Calculated properties

| crystal | case | theory | remark | result |
|---|---|---|---|---|
| gas-phase abstraction Mo((CH3)3CN)2(N(CH3)2)2 + OH → Mo((CH3)3CN)2(CH3NCH2)(N(CH3)2) + H2O | - | ωB97M-V//ωB97X-D3(BJ) | this method missed its lab check on transition metals' reaction enthalpies | enthalpy of reaction at 298 K -121.7 kJ/mol; ΔGr at 1 bar and 100 °C -127.2 kJ/mol; ΔGr at 1 bar and 200 °C -128.9 kJ/mol; ΔGr at 1 bar and 300 °C -130.6 kJ/mol; ΔGr at 1 bar and 400 °C -132.4 kJ/mol |
| Al(C2H5)2(NH2) + NH3 → Al(C2H5)(NH2)2 + C2H6 (gas-phase protonolysis) | - | r2SCAN-D4//ωB97X-D3(BJ) | - | enthalpy of reaction at 298 K -100.3 kJ/mol |
| the gas-phase protolysis AlH(CH3)(NH2) + NH3 → AlH(NH2)2 + CH4 | - | CCSD(T)//ωB97X-D3(BJ) | - | enthalpy of reaction at 298 K -92.2 kJ/mol |
| the gas-phase protolysis MoI4 + CH3CH(CH3)OH → Mo(CH3CH(CH3)O)I3 + HI | - | r2SCAN-D4//ωB97X-D3(BJ) | the same calculation in ωB97M-V missed its lab check on transition metals' reaction enthalpies | enthalpy of reaction at 298 K 13.5 kJ/mol |
| gas-phase ligand exchange PtH2(CH3)Cp + BH3 → PtH3Cp + BH2CH3 | - | r2SCAN-D4//ωB97X-D3(BJ) | not checked against measurements | enthalpy of reaction at 298 K -85.1 kJ/mol |
| vapor-phase addition of HCl to the tantalum complex Ta((CH3)3CN)(N(CH3)2)3 to form Ta((CH3)3CNH)(N(CH3)2)3Cl | - | r2SCAN-D4//ωB97X-D3(BJ) | not checked against measurements | enthalpy of reaction at 298 K -151.6 kJ/mol |
| gas-phase reaction CrO2Cl2 + CH3CH(CH3)OH → CrO2(CH3CH(CH3)O)Cl + HCl | - | PBE0-D3(BJ)//ωB97X-D3(BJ) | the same calculation in ωB97M-V missed its lab check on transition metals' reaction enthalpies | enthalpy of reaction at 298 K -11.6 kJ/mol |
| Si(NH2)3(OCH3) + NH3 → Si(NH2)4 + CH3OH (gas-phase protonolysis) | - | PBE0-D3(BJ)//ωB97X-D3(BJ) | - | enthalpy of reaction at 298 K 45.0 kJ/mol |
| the gas-phase protolysis GeCl2F2 + HF → GeClF3 + HCl | - | PW6B95-D3(BJ)//ωB97X-D3(BJ) | - | enthalpy of reaction at 298 K 6.6 kJ/mol |
| the gas-phase ligand exchange Mo((CH3)3CN)2Cl2 + Si2H6 → MoH((CH3)3CN)2Cl + SiH3SiH2Cl | - | PW6B95-D3(BJ)//ωB97X-D3(BJ) | not checked against measurements | enthalpy of reaction at 298 K 42.1 kJ/mol |
| gas-phase reaction of Ta(CH3)3Cl2 with CH3C(O)OH to form Ta(CH3C(O)O)(CH3)3Cl by proton transfer and HCl elimination | - | r2SCAN-D4//ωB97X-D3(BJ) | the same calculation in ωB97M-V missed its lab check on transition metals' reaction enthalpies | enthalpy of reaction at 298 K 6.0 kJ/mol |
| gas-phase silylation MoH2(EtCp)2 + SiH4 → MoH2(EtCp)(SiH3) + EtCpH | EtCpH: 1-ethylcyclopentadiene | PBE0-D3(BJ)//ωB97X-D3(BJ) | not checked against measurements; an atom bridges the metal and another atom in the product | enthalpy of reaction at 298 K 249.3 kJ/mol |